compound, symmetry, system, functional, result
Sn3Be8PdSi4As16, I-4, -, DFT (r2SCAN), net moment 0.00 μB per atom
SnBa4S5, I4, -, r2SCAN+rVV10, density 4.39 g/cm³; energy above competing phases 40 meV/atom; cohesive energy 4.80 eV/atom
NaPt4Ga2, P42/mnm, (301) surface, DFT (r2SCAN), work function 4.16 eV
hexagonal TiZnO3, -, -, r2SCAN+U, bulk modulus 194 GPa
CuLaSrS3, Cmcm, -, DFT (r2SCAN), volume 23.8 Å³ per atom
Hf4CN3, R-3m, (01-18) surface, the study of adsorption in HSE06 (starting from r2SCAN's structures), adsorption energy of H by HSE06 -0.61 eV
Ti3C2Sb, P63/mmc, -, DFT (r2SCAN), density 6.04 g/cm³; energy above competing phases -9 meV/atom; cohesive energy 6.16 eV/atom; states at Fermi level 0.40 per eV per atom
ZnAg2SiTeS3, P1, -, hybrid DFT (HSE06), calculated band gap 2.38 eV